First-principles data

SnSi3Ge4 [P3m1], external pressure of 1 GPa by r2SCAN => atomic volume 23 Å³ per atom
CsKNa2Te2 [P4mm], -1.2% biaxial strain in the (110) plane by HSE06 => frequency of the lowest Γ-point optical mode (negative values denote imaginary frequencies) 49.57 cm^-1
LiMg2GaS4 [I-42m] by SevenNet-0 (machine-learned potential) => bulk modulus B 46 GPa
B4P3Sb [P3m1], +0.5% uniaxial strain along [1-100] by GFN1-xTB (tight binding) => frequency of the lowest Γ-point optical mode (negative values denote imaginary frequencies) 88.73 cm^-1
InGaAlPTe3 [Cm] by PBEsol+D3(BJ) (remark: doubtful: the gap is so narrow that the bands may be crossed or inverted) => theoretical bandgap energy 0.0 eV
CuRh2Al4 [Cmmm] by PET-OMat-S (machine-learned potential) (remark: without LO-TO splitting) => highest phonon wavenumber at q = 0 (without LO–TO splitting) 360 cm^-1
ZnZrTa [Cmme] by r2SCAN (remark: doubtful; without LO-TO splitting) => highest phonon wavenumber at q = 0 (without LO–TO splitting) 198 cm^-1
TaPtNi2 [I4/mmm] by MACE-MPA-0 (machine-learned potential) => G_VRH 105.0 GPa, Young's modulus (Voigt–Reuss–Hill average) 274.6 GPa, elastic stiffness constant C11 353.3 GPa, elastic stiffness constant C12 225.2 GPa, elastic stiffness constant C13 179.6 GPa, elastic stiffness constant C33 291.4 GPa
Sn4TiS4Se6 [P3m1], (0001)-plane biaxial strain: +1.5% by r2SCAN+D3(BJ) => atomic volume 25 Å³ per atom
Pb3SnTe4 [Cmmm] by HSE06 => theoretical direct band gap 0.617 eV
Ni2GeSi [Pmn21] by SCAN => atomic volume 12 Å³ per atom
Nd2PtCu [Amm2] by PBEsol => magnetic moment 1.9 μB per atom
RuCuAl4 [R-3m] by PET-MAD-S 1.6 (machine-learned potential) => bulk modulus B 113 GPa
Na2ThP2 [P-3m1], uniaxial strain ε = +1.5% along [0001] by r2SCAN => frequency of the lowest Γ-point optical mode (negative values denote imaginary frequencies) 117.6 cm^-1, average high-frequency dielectric constant 8.088, n_avg (long-wavelength limit, mean over directions) 2.844
Mg2Ge2PBi3 [C2] by PBEsol (remark: without LO-TO splitting) => highest phonon wavenumber at q = 0 (without LO–TO splitting) 349 cm^-1
NaIrS2 [P-3m1] by PBEsol => hole effective mass (harmonic mean over directions) 0.885 mₑ, G_VRH 40.49 GPa, Young's modulus (Voigt–Reuss–Hill average) 103.7 GPa, elastic stiffness constant C11 178.8 GPa, elastic stiffness constant C12 62.24 GPa